compound, space group, system, method, remark, result
bulk solid HfF4, C2/c, etch reaction HfF4(s) + 2 N2H4(g) → HfF4(N2H4)2(g), rev-vdW-DF2//r²SCAN+rVV10, only r2SCAN+rVV10 has a lab check's verdict, "overall reaction energy, normalized per atom removed -0.09 eV"
monoclinic hafnium oxide, P21/c, "strontium-tantalum pair (Sr_Hf–Ta_Hf), charge -1, atom: Sr with 7 O at 2.28 to 2.46 Å, part of the defect", r2SCAN, -, Sr Bader charge q (ground state) 1.58 e
"Te-doped β-Ga2O3 (C2/m, 4.17% of Ga sites substituted, 1.6×10²¹ cm⁻³)", -, "periodic array of neutral dopants, site beside 6 O, at the undoped r2SCAN lattice, site symmetry m, no spin-orbit coupling", HSE06 on r²SCAN geometries, "not checked against measurements; another form is close in energy, and other methods may prefer it", mean energy of the majority-spin Te p level in the conduction band (above the valence band edge) 6.62 eV; bottom of the majority-spin Te p level in the conduction band (above the valence band edge) 6.28 eV; top of the majority-spin Te p level in the conduction band (above the valence band edge) 6.91 eV; filling of the majority-spin Te p level in the conduction band 0.0 %; share on Te of the majority-spin Te p level in the conduction band 41 %
scission by aqueous HF2⁻ of the Sn–N bond in a Sn(OH)3-NHSn(OH)3 cluster modeling the oxidized surface of tin nitride, -, "3 further explicit waters, etchant at 1 mol/L, a path on which the metal first binds the new group", ωB97M-V/C-PCM//B3LYP-D4, "this method missed its lab check; the metal has fewer neighbors than in many solids, so may react far more easily than its film; the metal may hold too few waters; ωB97M-V's barriers on metals are below measured ones; forms with a further bridge, which can be much lower, were left out", Gibbs energy of activation at 25 °C taken as the largest increase from the reactants or any preceding minimum 73.2 kJ mol⁻¹; log10 of the Eyring rate constant per bond (s⁻¹) at 25 °C and 1 M etchant 0.0
wurtzite gallium nitride, -, "fluorine-scandium pair (F_N–Sc_Ga), net spin 0 μB at charge +2 and 1 μB at charge +1", HSE06 + one-dimensional multiphonon theory, "one charge is never the lowest (negative U); one vibration describes it poorly; such values missed their lab check badly, and real capture can be far faster", "direct nonradiative multiphonon hole capture cross section at T = 300 K, initial charge state +1 3.4e-22 cm²; direct nonradiative multiphonon hole capture cross section at T = 150 K, initial charge state +1 6e-24 cm²; direct nonradiative multiphonon hole capture cross section at T = 450 K, initial charge state +1 5.4e-21 cm²; nonradiative hole capture coefficient at 300 K, direct multiphonon emission, for a centre initially in charge state +1 3.5e-15 cm³/s; activation energy of the hole capture cross section near 300 K for charge state +1 0.17 eV"
"Li+Sc co-substituted ZnO in the zinc blende structure (cation site fractions: Li 4.17%, Sc 4.17%)", -, "stress-free, one quasi-random Zn44Li2Sc2O48 cell", r²SCAN+rVV10, -, effective coordination number (ECN) of Zn 4.0; average bond length of Zn 1.965 Å; effective coordination number (ECN) of Sc 4.0; average bond length of Sc 1.982 Å; effective coordination number (ECN) of Li 3.9; average bond length of Li 1.957 Å
monoclinic zirconia, P21/c, "carbon-gallium pair (C_O–Ga_Zr), charge +2, spin 1/2, on the O site with 3 Zr at a mean 2.09 Å, about C1 symmetry, nucleus: Zr with 7 O at 2.05 to 2.30 Å, 3.47 Å from the atom with the most spin", HSE06, the isotropic part lacks core polarization, ⁹¹Zr anisotropic hyperfine coupling constant b (A∥ = a + 2b) -1.49 MHz
α-cristobalite SiO2(101) with a single-silanol density of 4.9 nm⁻², -, "reaction O-Zr(C5H5)(OH)2* + H2O → O-Zr(OH)3* + CpH (co-reactant's ligand exchange; following O-H* + ZrCp(NMe2)3 → O-Zr(C5H5)(NMe2)2* + HNMe2 and then O-Zr(C5H5)(NMe2)2* + H2O → O-Zr(C5H5)(NMe2)(OH)* + HNMe2 and then O-Zr(C5H5)(NMe2)(OH)* + H2O → O-Zr(C5H5)(OH)2* + HNMe2; the grafted Zr is bonded to one O of the surface), 1.63 nm² cell", rev-vdW-DF2//r²SCAN+rVV10, not checked against measurements, reactant adsorption energy (negative if bound) -0.68 eV; energy of the separated products relative to the separated reactants 0.28 eV; net energy change from isolated reactants to isolated products at the most favorable site examined 0.22 eV; pre-desorption reaction energy E_rxn (vs. separated reactants) -0.22 eV; energy change on desorption of the product molecule (adsorbed → gas) 0.50 eV